Crystal  Symmetry  System  Functional  CQ(⁶⁹Ga) [MHz]  Atomic spin population (Voronoi partitioning) [electrons]
β-Ga2O3  C2/m  vacancy of Ga, charge -1, spin 1, on the Ga site with 4 O at a mean 1.84 Å, about C2h symmetry, nucleus: Ga with 6 O at 1.93 to 2.10 Å, 3.47 Å from the atom with the most spin, mean of 2 alike  PBEsol on HSE06 geometries  12.3  -0.001